Simulation summary

S substituting for Si at the coincidence interface of C54 TiSi2(001) with Ti-terminated TiN(111), one solute atom per 1.38 nm², matched at 7:19 surface cells, rotated by 4.2°, TiN strained by -3.1% and -3.6%, with a the shortest axis and c the longest; r2SCAN meta-GGA (remark: not checked against measurements; an idealized interface, with no sites tried inside the TiN; may not be fully relaxed; the host has moments that may be an artifact; the interface was relaxed in a higher electronic state; the conductor would break within itself first); E<sub>seg</sub>,FS (substitutional site in bulk TiSi<sub>2</sub>, solute on the TiSi<sub>2</sub> fracture surface, negative if favourable) -1.82 eV
OH-terminated amorphous SiO<sub>2</sub> (4.1 OH nm⁻²), band of the rock of CH3 bonded to Si (mixed with the symmetric Si-O stretch of O bonded to two Si; the 2nd highest in wavenumber of 3 such; 2 modes per cell) at the reacting site after the step O-H* + O-SiMe2(NMe2)* → (O)2SiMe2* + HNMe2 (earlier: SiMe2(NMe2)2 binds at O-H and loses NMe2 as HNMe2), 1.5 nm² cell; r2SCAN+rVV10 (remark: not checked against measurements; one small patch, and a learned potential made the glass; the product may have lower forms); absolute IR intensity A per cell (E-field perpendicular to the surface) 0.0 km/mol
aqueous cleavage of the Si-O bond of Si(OH)2-O in the ring Si(OH)2O(SiH2O)3 (a cluster model of SiO2) by water, 3 further explicit waters, in pure water, associative path; ωB97M-V/C-PCM//B3LYP-D4 (remark: this method missed its lab check); activation free energy at 25 °C (largest rise from the reactants or any earlier minimum) 95.9 kJ/mol; log₁₀(k<sub>TST</sub>/s⁻¹) per bond (pure H₂O, 25 °C) -4.0
low-density a-InGaZnO<sub>4</sub> (ρ = 4.75 g/cm³), O atom (bonded to 2 In and 1 Ga; to 1 In, 1 Ga and 1 Zn without the defect; 2.96 Å from the defect) at interstitial H (charge -1; as H on metal; nearest metals Ga at 1.5 Å and In at 3.3 Å); LAK on r2SCAN geometries (remark: such values missed their lab check; a learned potential made the glass; usually not the lowest form at this charge); nuclear quadrupole coupling constant C_Q of ¹⁷O 3.29 MHz
P42/nmc tetragonal Hf<sub>0.5</sub>Zr<sub>0.5</sub>O<sub>2</sub> containing 25% germanium on the metal sites, stress-free, one quasi-random Hf12Zr12Ge8O64 cell; DFT (PBEsol) (remark: not checked against measurements; the tetragonal cell is distorted, and is tetragonal only on average); computed E<sub>gap</sub> (counting any defect levels) 3.50 eV
gas-phase dissociation AlMe2(NMe3) → AlMe(NMe3) + CH3; CCSD(T)//ωB97X-D3(BJ) (remark: not checked against measurements); bond cleavage energy at 0 K 2.31 eV
NbRh (Pmma), r2SCAN structure, axes b < c < a; r2SCAN + spin-orbit coupling + Boltzmann transport with a constant mean free path (remark: the same calculation in r2SCAN missed its lab check); ordinary R<sub>H</sub> (B ∥ a, B → 0, 295 K) 0.096 ×10⁻¹⁰ m³/C; ordinary low-field Hall coefficient R<sub>H</sub> for B ∥ b at 295 K (negative for electrons) 2.08 ×10⁻¹⁰ m³/C; low-field ordinary R<sub>H</sub> (295 K, H ∥ c) 1.02 ×10⁻¹⁰ m³/C; orientation-averaged normal Hall coefficient at 295 K (low field, negative for n-type conduction) 1.06 ×10⁻¹⁰ m³/C
perovskite phase of LaAlO<sub>3</sub>, (001) film at -1% biaxial strain, space group I4/mcm, pseudocubic axes a ≤ b; r2SCAN+rVV10 (remark: not checked against measurements; from finite fields, so perhaps 2-3% low); high-frequency dielectric constant along a 4.36; ε^∞_bb 4.36; high-frequency dielectric constant along c 4.48
single H atom bound to the Co/Si-terminated CoSi(100) slab already bearing 8.5 Cl adatoms per nm², 1.17 nm² cell; rev-vdW-DF2 (remark: the surface itself rearranges); adsorbate net charge from Bader charge analysis -0.23 e; work function shift upon adsorption 0.26 eV; harmonic ν<sub>max</sub> of the adsorbate 1349 cm-1
Pt2CdZn (P4/mmm), averaged over orientations, single crystal with fully diffuse surfaces; r2SCAN + a Boltzmann size-effect model (remark: not checked against measurements; its bulk resistivity comes from a calculation that missed its lab check); thin-film resistivity at 295 K and 5 nm thickness 13.2 μΩ·cm; thin-film resistivity at 295 K and 10 nm thickness 8.78 μΩ·cm; thin-film resistivity at 295 K and 20 nm thickness 6.28 μΩ·cm; thin-film resistivity at 295 K and 50 nm thickness 4.59 μΩ·cm
gas-phase reaction HfI4 + H2O → HfI3(OH) + HI; CCSD(T)//PBE0-D3(BJ) (remark: not checked against measurements; the barrier from the reactants' complex may be much higher); enthalpy of activation at 298 K (one step, relative to separated reactants) 23.1 kJ/mol
amorphous Al2O3 on amorphous SiO2, Al atom (bonded to 4 O at 1.73 to 1.80 Å; 2.4 Å from the defect's centre; 0.9 Å into the amorphous Al2O3 from the interface) at interstitial H (charge +1; 0.4 Å into the amorphous Al2O3 from the interface) in a stack; r2SCAN ΔSCF on HSE06 geometries (remark: atoms' shifts narrowly missed their lab check; one small model of the interface; the frozen core made Al's shifts 12% off in test molecules); Al 2p core-level shift with respect to the mean binding energy in the interior of a-Al<sub>2</sub>O<sub>3</sub> without the defect 1.08 eV
the reaction 3 MoBr4(g) + 1/2 Si2Cl6(g) + 15/2 H2(g) → Mo3Si(s) + 12 HBr(g) + 3 HCl(g); RPBE//rev-vdW-DF2 (remark: this method missed its lab check, putting depositions too far uphill); reaction energy (electronic) 3.89 eV; Gibbs free energy of reaction at 200 °C and 1 bar partial pressure of each gas 1.23 eV; Gibbs free energy of reaction at 300 °C and 1 bar partial pressure of each gas 0.70 eV; Gibbs free energy of reaction at 400 °C and 1 bar partial pressure of each gas 0.20 eV
monoclinic hafnium oxide (#14), substitutional carbon on the oxygen site, charge +4, at a 3-fold site of O, C1 symmetry, local vibrational mode: the 3rd highest of 3; HSE06 at r2SCAN's lattice (remark: its lab check passed, but had no case like this; may lie within the host's longitudinal optical band); harmonic vibrational wavenumber 871 cm-1
V2AlC (P63/mmc), Co on V's site; optB86b-vdW on r2SCAN geometries (remark: not checked against measurements); dissolution energy of Co with elemental bulk Co and V as reference states 1.51 eV
the aqueous equilibrium [Ge(OH)4] + C2H4O3 ⇌ [Ge(C2H2O3)(OH)2(H2O)] + H2O, ligand, in any protonation state: glycolate; ωB97M-V/SMD//B3LYP-D4 with 12 explicit outer waters (remark: not checked against measurements, and ωB97M-V/SMD's mean absolute error on binding constants is 1.8 log units); logarithmic equilibrium constant log K at 25 °C 4.1; standard molar Gibbs energy of reaction at 25 °C -23.4 kJ/mol
cubic germanium (#227), in compression along [111], other stresses relaxed; r2SCAN meta-GGA; Ge–Ge bond length (most elongated bond, 19% compressive strain) 2.475 Å; Ge–Ge bond length (most elongated bond, 20% compressive strain) 2.485 Å
reaction Ru(C6H6)(chd)* + O* → Ru(cyclo[CH2CHCHCHCHCH])(C6H6)* + OH* on Ru(0001) precovered with 5.0 O per nm², 1.59 nm² cell, chd: 1,3-cyclohexadiene; optB88-vdW//rev-vdW-DF2 (remark: the same calculation in rev-vdW-DF2 missed its lab check on clean surfaces' barriers; the clean surface's cell may differ in width); transition-state destabilization relative to the clean surface, both energies referenced to the gas (positive = less stable) 0.26 eV
surface reaction Si<sub>3</sub>H<sub>8</sub>_ads + Cl_ads → SiH<sub>3</sub>SiH<sub>2</sub>SiH<sub>2</sub>_ads + HCl_ads on Si-terminated NbSi<sub>2</sub>(10-12); rev-vdW-DF2 (remark: this method missed its lab check; a lower path, on which other bonds change too, may exist); E<sub>act</sub> vs. separately adsorbed reactants 1.94 eV
Si<sub>42</sub>C<sub>10</sub>O<sub>64</sub> model of amorphous silicon oxycarbide containing 9 at.% carbon and no hydrogen, one Ne atom, at one cell's lowest site, centred 2.92 Å from the nearest atom of the undisturbed glass, closest contact Ne to O 2.92 Å, at rest; r2SCAN+rVV10 (remark: the glass is a bond-switching model); highest harmonic normal-mode frequency of the gas species with the glass network fixed 70 cm-1; guest harm. vib. freq. (2nd highest, glass fixed) 50 cm-1; 3rd highest harmonic frequency of the guest (host atoms fixed) 30 cm-1
wurtzite-structure AlN containing 16.7 at.% zinc and 16.7 at.% zirconium relative to total cations, (0001) film at +3% biaxial strain, one quasi-random Al32Zn8Zr8N48 cell, single domain; r2SCAN meta-GGA (remark: not checked against measurements); C11 280 GPa; C12 112 GPa; C13 113 GPa; C33 205 GPa; C44 107 GPa
H_i in a-In<sub>2</sub>O<sub>3</sub>, 180-atom sample no. 5, Fermi level at the conduction band minimum, against ½H2; r2SCAN meta-GGA (remark: a learned potential made the glass; the activation energy is too high, to judge by measurements); sum of the lowest formation energy and the long-range migration barrier, charge +1 -0.41 eV
clean GaN(10-10) surface, N atom (in C6H18HfN3; bonded to 2 C and Hf, and to Ga of the surface; one of 2 alike) of the adsorbed product of the step Hf(NMe2)4 → Hf(NMe2)3* + NMe2*, coverage 1.01 per nm²; r2SCAN+rVV10 (remark: the product may have lower forms); N-C bond distance 1.48 Å; N-Hf bond distance 2.28 Å; d(N–Ga_surf) 2.04 Å; vertical offset Δz from the highest non-H atom of the pre-adsorption surface 1.8 Å
W(110)/monoclinic HfO<sub>2</sub>(010)/W(110) heterostructure with 5.6 added O atoms per nm² and Al replacing one Hf atom, 3.0 Å from the electrode's outer plane at interface 1, in the monoclinic HfO2, at a site bonded to 6 O, 9.4×10¹³ per cm²; r2SCAN meta-GGA (remark: one site in one model; not checked against measurements); defect formation energy with E<sub>F</sub> at the electrode's Fermi level, referenced to bulk fcc Al and hcp Hf 1.83 eV